| Compound | Space group | Case | Functional | Remark | Result |
|---|---|---|---|---|---|
| a shorted capacitor of polar (Pca21) ZrO2 (111) between Ru(0001) electrodes | - | 6 cation planes thick, hcp Ru strained to fit the film, abrupt single-domain model, polarization counted from cubic fluorite, with 1 O added for each outermost cation at its top interface, polarized away from the top interface | TASK on r2SCAN+rVV10 geometries | not checked against measurements | out-of-plane electric field in the film (negative if it opposes the polarization) -4.5 MV/cm |
| amorphous indium gallium oxide with an atomic In:Ga ratio of 1:2 | - | O atom (bonded to 2 In and 2 Ga; 3.62 Å from the defect) at interstitial H (charge -1; as a hydroxyl; nearest metals Ga at 2.4 Å, Ga at 2.4 Å, Ga at 2.5 Å, Ga at 2.7 Å and In at 2.9 Å) | HSE06 on r2SCAN geometries | such values missed their lab check; a learned potential made the glass; metals trap two of the electrons, and in HSE06 such forms are almost never as stable as charge +1; includes a lasting rearrangement of the glass | quadrupole coupling C_Q of ¹⁷O -3.18 MHz |
| aqueous-phase [Sr(HSO4)(H2O)7]+ | - | square antiprismatic, singlet, ligand bound by 1 sulfuryl O, protonated at sulfuryl O; ligand, in any protonation state: sulfate | ωB97M-V/SMD//B3LYP-D4 with no outer waters | - | HOMO energy -10.526 eV; LUMO energy (may be a diffuse state) 0.285 eV; continuum solvation energy -484.5 kJ/mol; dipole moment (about the center of mass) 29.43 D |
| clean m-ZrO2(-111) | - | surface Zr atom (bonded to 6 O, and to Cl of the adsorbate; 1.3 Å below the adsorbate-free surface's top heavy atom; one of 3 alike) beside intact adsorbed TiCl4, coverage 0.75 per nm² | r2SCAN ΔSCF on r2SCAN+rVV10 geometries | its lab check passed, but had no case like this; less sure for a transition metal in a compound | core-level Zr 3d5/2 binding-energy shift (relative to the substrate's own line) 0.08 eV; initial-state part of the Zr 3d5/2 shift (relative to the substrate's own line) 0.08 eV; final-state (screening) part of the Zr 3d5/2 shift (relative to the substrate's own line) 0.00 eV |
| amorphous In-Zn oxide (In:Zn = 1:3) | - | Zn atom (with a share of the trapped electrons; neighbours O at 1.97, 2.00 and 2.09 Å; nearest metal Zn at 2.57 Å; 1.78 Å from the defect) at an O vacancy (charge 0; the missing O was bonded to 1 In and 3 Zn; nearest metals Zn at 1.6 Å, Zn at 1.8 Å, Zn at 1.8 Å, In at 2.6 Å and Zn at 3.1 Å) | r2SCAN meta-GGA | such values missed their lab check; a learned potential made the glass | quadrupole coupling C_Q of ⁶⁷Zn 12.7 MHz; field-gradient asymmetry η 0.43 |
| a single Al adatom at an A step (with a square microfacet) of Re(0001) | - | - | GGA-PBEsol | - | energy at the step's foot relative to the terrace -1.105 eV |
| h-boron nitride | P63/mmc, no. 194 | Al_B-B_N pair, at the measured lattice, charge -1, spin 1/2, about Cs symmetry, nucleus: Al with 3 N at 1.77 to 2.05 Å and 1 B at 1.91 Å, part of the defect, 1.91 Å from the atom with the most spin | PBEsol on HSE06 geometries | - | quadrupole coupling eQVzz/h of ²⁷Al 19.7 MHz; net spin on the atom (in its Voronoi cell) 0.107 electrons |
| second intermediate in the aqueous cleavage of the Ti-O bond of Ti(OH)3-OSi(OH)3 (a cluster model of a silicate of Ti) by HF | - | 3 further explicit waters, etchant at 1 mol/L, a path on which the metal first binds the new group; at this point: with the bond whole and a new group other than water on the metal | ωB97M-V/SMD//B3LYP-D4 | - | Ti-O Wiberg bond order (bond to the leaving group) 0.11 |
| gas-phase dissociative ionization e⁻ + Pt(OH)(dmap) → Pt(dmap) + OH⁺ + 2 e⁻ | - | dmap: 1-dimethylamino-2-propoxo | r2SCAN-D4//ωB97X-D3(BJ) | not checked against measurements | thermochemical threshold energy at 0 K 17.15 eV |
| hydroxylated wurtzite ZnO(0001) (5.6 bridging OH per nm²) with adsorbed CHF3 | - | coverage 0.92 per nm², intact | RPBE-D3//r2SCAN+rVV10 | not checked against measurements; the slab has an unscreened polarization field; a bond of the surface opens | adsorption energy (negative if bound) -0.38 eV |
| non-crystalline In–Ga–Zn oxide with [In]:[Ga]:[Zn] = 2:3:1 | - | Zn atom (neighbours O at 1.93, 1.95 and 2.18 Å; H at 1.60 Å; nearest metal Zn at 2.82 Å; 1.6 Å from the defect) at interstitial H (charge -1; as H on metal; nearest metals Zn at 1.6 Å, Zn at 1.8 Å, In at 2.6 Å, Ga at 3.1 Å and Ga at 3.4 Å) | r2SCAN meta-GGA | such values missed their lab check; a learned potential made the glass; usually not the lowest form at this charge; includes a lasting rearrangement of the glass | quadrupole coupling C_Q of ⁶⁷Zn 29.2 MHz; field-gradient asymmetry η 0.38 |
| the first intermediate in the aqueous cleavage of the Si-Ge bond of SiH2(GeH3)-GeH3 (a cluster model of SiGe) by OH⁻ | - | 2 further explicit waters, etchant at 1 mol/L, associative path; at this point: adduct | ωB97M-V/SMD//B3LYP-D4 | - | Si-Ge Wiberg bond order (bond to the leaving group) 0.95; intrinsic atomic orbital charge on the central Si 0.66 e; intrinsic atomic orbital charge on the leaving Ge 0.17 e; Si-O Wiberg bond order (new bond) 0.46 |